We ran GGA-PBEsol on randomly placed Mn atoms on Mo sites in Mo (space group Im-3m) (12.0 per 100 lattice sites, begun with parallel moments) (remark: from only two cells) and found that its density of states at the Fermi level is 0.74 states/(eV atom).

We ran PBEsol on HSE06 geometries on a defect pair of a vacant nitrogen site and a manganese atom occupying a gallium lattice site (Va_{N}–Mn_{Ga}) in GaN (charge +2, spin 3/2, about Cs symmetry, nucleus: Ga with 3 N at 1.89 Å, 3.45 Å from the atom with the most spin) (remark: may be spin-contaminated; the isotropic part lacks core polarization) and found that its ⁶⁹Ga isotropic hyperfine coupling is -11.5 MHz and its Ga-69 dipolar hyperfine constant A_dip (A∥ = A_iso + 2A_dip) is -5.98 MHz.

When the cleavage of the Si–O bond by aqueous OH⁻ in the SiF₃-OSiH₃ cluster model of SiO₂ (with 6 extra explicit water molecules and 1 M etchant, via an associative route) is calculated with LC-ωPBE-D3(BJ)/SMD//B3LYP-D4 (remark: this method missed its lab check; in ωB97M-V/SMD it lies below a neighboring minimum, so is no barrier from that side), the free energy at 25 °C of the third activated complex (2 hydrogen transfers) with the separated reactants taken as zero is -33.2 kJ/mol and the free energy of the H-transfer transition state TS4 relative to the isolated reactants at 25 °C is -36.7 kJ/mol.

We ran rev-vdW-DF2 on Ru(acac)3* ⟶ Ru(CH₃C(O)CHC(CH₂)O)(acac)2* + H* over Ru(101̄5) at a precoverage of 5.9 NH nm⁻² (1.69 nm² cell, acac: acetylacetonate) (remark: the layer rearranges into a higher form than its reference, and a lower one may exist; the search may have missed a lower arrangement of the layer) and found that its breaking C-H bond distance at the TS is 1.44 Å, its TS imaginary mode frequency with a frozen slab (absolute value) is 829 cm⁻¹, its net QTAIM charge on the adsorbate in the transition state is -1.61 e and its zero-point vibrational energy correction to the forward reaction barrier is -0.16 eV.